DFT results

InGaZnO4 (amorphous), O atom (bonded to 2 In, 1 Ga and 1 Zn; 3.41 Å from the defect) at interstitial H (charge -1; as H on metal; nearest metals Zn at 1.7 Å, In at 1.9 Å, Zn at 2.7 Å, In at 2.9 Å and Ga at 3.3 Å); r²SCAN (remark: not checked against measurements; a learned potential made the glass; usually not the lowest form at this charge; includes a lasting rearrangement of the glass; without the cell's charged background, about 0.2 eV higher per unit of positive charge; with the core hole its sign may differ); initial-state chemical shift of the O 1s binding energy from its mean in the defect-free film -0.22 eV; O 1s binding energy shift without final-state effects, relative to the same atom in the absence of the defect -0.19 eV
He + Cr system (two neutral atoms in free space), lowest electronic state found, spin-unrestricted; scalar-relativistic LDA (remark: unlike r2SCAN's); number of unpaired electrons (n_α − n_β) at r = 0.15 Å 2; number of unpaired electrons (n_α − n_β) at r = 0.4 Å 0.00; number of unpaired electrons (n_α − n_β) at r = 0.7 Å 0.00; number of unpaired electrons (n_α − n_β) at r = 1.3 Å 4
gaseous TaF5, name: tantalum pentafluoride; ωB97X-D3(BJ); stockholder (Hirshfeld) charge on Ta 1.04 e; least positive fluorine partial atomic charge (Hirshfeld) -0.23 e; maximum Hirshfeld partial charge among the F atoms -0.19 e
[FeCl3(OH)]²⁻ anion in water, tetrahedral, quintet; ωB97M-V/SMD//B3LYP-D4 with no outer waters; lowest Fe–Cl Wiberg bond index 0.28; largest Fe–Cl Wiberg bond order 0.31; bond order between iron and coordinated OH⁻ from Wiberg analysis 0.36
Ru/o-Hf0.5Zr0.5O2/Ru stack in short circuit ((111)-oriented Pca2_1 film, (0001)-oriented metal), 6 cation planes thick, ordered alloy, hcp Ru strained to fit the film, abrupt single-domain model, polarization counted from cubic fluorite, with 1/4 O added for each outermost cation at its top interface, polarized toward the top interface; r2SCAN+rVV10 (remark: not checked against measurements); P_z(mid-film structure) − P_z(cubic fluorite) at zero field 34.2 μC/cm2; dielectric displacement at the film centre 34.7 μC/cm2; mid-film strain along the film normal, referenced to bulk with identical in-plane lattice constants 0.0 %; bulk ⟨Δz⟩ (mean out-of-plane polar cation–anion offset) 0.17 Å
amorphous 4:1:1 indium-gallium-zinc oxide, O atom (bonded to 3 In at 2.06 to 2.09 Å) (the lower in coupling of 2 such), defect-free, quenched sample 1; HSE06 on r2SCAN geometries (remark: such values missed their lab check; a learned potential made the glass); electric quadrupole coupling constant C_Q of the O-17 nucleus 3.63 MHz
aminated monoclinic HfO2(001), with 3.8 bridging NH2 and 3.8 bridging OH per nm², recoil ejection of OH from the surface, kick along the outward normal to the group OH as a whole, which has 2 O-Hf bonds to the surface and whose O lies 1.69 Å below the highest atom, 1.06 nm² cell at 0 K; r²SCAN (remark: not checked against measurements); unrelaxed removal energy of neutral OH (all atoms fixed) 6.69 eV
hydrogen-terminated germanium (100)-(2×1) with one hydrogen atom at each end of every dimer, band of the rock of CH3 bonded to Si (the highest in wavenumber of 3 such; 3 modes per cell) at the reacting site after the step Ge-H* + SiMe3(NMe2) → Ge-SiMe3* + HNMe2, 1.3 nm² cell; GGA-PBEsol (remark: the product may have lower forms); harmonic band position averaged over modes with intensities as weights 815 1/cm
the gas-phase dissociative electron attachment e⁻ + TaH2Cl2 → TaH2Cl + Cl⁻; r2SCAN-D4//ωB97X-D3(BJ) (remark: not checked against measurements); 0 K thermochemical threshold energy 1.51 eV
TiN(100) (clean surface), reaction Mo(C6H6)2 → C12H11Mo* + H* (by C-H scission, on the surface's metal atoms) at a full inhibitor layer of acetic acid (bound by AcOH → C2H3O2* + ½ H2; 5.6 per nm²), 1.78 nm² cell; r2SCAN+rVV10 (remark: not checked against measurements; a structure isn't fully relaxed; from a constrained structure, not a true saddle); ΔE_TS (vs. separated reactants) 3.97 eV; transition-state destabilization by the inhibitor (positive if raised), inhibited minus uninhibited surface at their respective best sites 3.65 eV
gas-phase reaction Fe(iPrCp)2 → Fe(iPrCp) + iPrCp; a collision-limit estimate on PBE0-D3(BJ) (remark: not checked against measurements; a ground state's spin is unsure); log10 of the upper limit to the high-pressure-limit rate constant (s⁻¹) at 200 °C -18.8; log10 of the upper limit to the high-pressure-limit rate constant (s⁻¹) at 300 °C -11.4; log10 of the upper limit to the high-pressure-limit rate constant (s⁻¹) at 400 °C -6.2
Pca2₁ ZrO2 with 12.5% Ti on the cation sites, stress-free, one quasi-random Zr28Ti4O64 cell; HSE (remark: not checked against measurements); mean optical dielectric constant 4.79
S-covered Cu(111) at a coverage of 4.6 S atoms/nm², starting from the clean surface, 0.66 nm² cell; r2SCAN+rVV10; average net Bader charge of S adatoms in fcc hollows, each bound to 3 Cu -0.59 e; mean length of the bonds from added S in a face-centred cubic (fcc) hollow to its 3 Cu neighbours 2.197 Å
beta-gallium sesquioxide, V_Ga center, charge -1, spin 1, on the Ga site with 4 O at a mean 1.84 Å, about C2h symmetry, nucleus: Ga with 6 O at 1.92 to 2.09 Å, 1.97 Å from the atom with the most spin, mean of 4 alike; PBEsol on HSE06 geometries (remark: the isotropic part lacks core polarization); A_iso(⁶⁹Ga) -46.9 MHz; dipolar hyperfine coupling T(⁶⁹Ga) (A∥ = A_iso + 2T) 0.07 MHz
(Bi, F) co-doped rutile TiO2 with 1 Bi replacing Ti and 1 F replacing O in 8 formula units, lowest arrangement found, stress-free, space group Cm; r2SCAN+rVV10 (remark: not checked against measurements); effective coordination number (ECoN) of Bi 6; largest bismuth shift from the ideal position 0.10 Å; largest oxygen shift from the ideal position 0.35 Å; largest fluorine shift from the ideal position 0.12 Å
C54-titanium disilicide, vacancy-mediated vanadium diffusion on the Ti sublattice, path: the lowest for long-range travel along one line; r²SCAN (remark: not checked against measurements); E_mig 4.15 eV
Mg + Ca system (two neutral atoms in free space), lowest electronic state found, relative to the separate atoms; scalar-relativistic LDA (remark: not checked against measurements); interatomic potential at 0.4 Å 1112.1 eV; interatomic potential at 0.45 Å 805.1 eV; interatomic potential at 0.5 Å 591.5 eV; interatomic potential at 0.6 Å 340.4 eV; interatomic potential at 0.7 Å 213.2 eV; interatomic potential at 0.8 Å 143.6 eV
initially adsorbate-free W(110) slab with Cl added at an areal density of 4.7 nm⁻², recoil ejection of Cl from the surface, kick along the outward normal to the Cl atom, which has 3 Cl-W bonds to the surface and is outermost, 0.85 nm² cell at 0 K, one trajectory after a recoil of 4.457 eV; r2SCAN molecular dynamics; strongest attractive force pulling the chlorine atom back towards the surface 2.00 eV/Å; upward shift of the chlorine atom where the force is largest 0.68 Å; ejection angle from the surface normal as the Cl clears the surface 4 °; E_∥ of Cl as it clears the surface 0.00 eV; kinetic energy of the substrate when Cl clears the surface 0.09 eV; maximum slab-atom displacement d_max as the Cl clears the surface 0.12 Å
F + Mo system (two neutral atoms in free space), lowest electronic state found, spin-unrestricted; scalar-relativistic CCSD(T) (remark: unlike r2SCAN's); number of unpaired electrons (n_α − n_β) at r = 1.4 Å 3
ordered Ge0.25Si0.75 (space group P-4m2, tetragonal), Nb_Ge center, an ordered alloy, in the growth that favours it most, with chemical potentials relative to the elements of -1.6 eV for Nb and 0 eV for Ge; r2SCAN with HSE06 band edges (remark: not checked against measurements); defect formation energy at the valence band maximum (q = +1) 4.33 eV; defect formation energy at the valence band maximum (q = 0) 4.65 eV; defect formation energy at the valence band maximum (q = -1) 5.17 eV; defect formation energy at the valence band maximum (q = -2) 6.71 eV; defect formation enthalpy with the Fermi energy at midgap 4.65 eV
Cr + Zn system (two neutral atoms in free space), lowest electronic state found, spin-unrestricted; scalar-relativistic Hartree-Fock (remark: unlike r2SCAN's); number of unpaired electrons (n_α − n_β) at r = 0.5 Å 4; number of unpaired electrons (n_α − n_β) at r = 0.6 Å 4; number of unpaired electrons (n_α − n_β) at r = 1 Å 4; number of unpaired electrons (n_α − n_β) at r = 1.1 Å 6; number of unpaired electrons (n_α − n_β) at r = 1.2 Å 6; number of unpaired electrons (n_α − n_β) at r = 1.3 Å 6
gaseous WHCl3, name: trichlorohydridotungsten; ωB97M-V//ωB97X-D3(BJ); cation energy change on optimisation from the neutral molecule's geometry -0.29 eV; negative-ion energy change on relaxing from the neutral's geometry -0.64 eV
Si32P4O74 model of phosphosilicate glass with one phosphorus atom per eight silicon atoms, reaction Si-O + H2O → Si-OH + H-O of one molecule with one Si-O bond, at one 1.65 Å bond picked for a low product, with the attacked Si bonded to 4 O, and the leaving O to 1 P and 1 Si at an angle of 130° to the bond; rev-vdW-DF2 on r2SCAN+rVV10 geometries (remark: barely checked against measurements; the glass is a bond-switching model; probably about 0.2 eV too low, to judge by coupled cluster on molecules); transition-state energy relative to the gas-phase molecule and pristine glass 0.59 eV; reaction barrier measured from the molecule's most stable state beside the bond 0.80 eV
hydroxylated α-Al2O3(0001), with 15.3 bridging OH per nm², band of the O-H stretch of hydrogen-bonded OH bonded to two Al (one mode per cell) at the reacting site before the step O-MoF5* + H2O → O-MoF4(OH)* + HF (earlier: MoF6 binds at O-H and loses F as HF), 1.4 nm² cell; rev-vdW-DF2; bond length averaged over the stretching bonds 0.969 Å